First-principles data

MnNbO8Ti2 in Cmmm was studied in r2SCAN+U, where its effective mass of electrons equals 12.00 m₀.
CuF5Sb in C2/c was studied in r2SCAN+rVV10, where its heat of formation equals -2.19 eV per atom.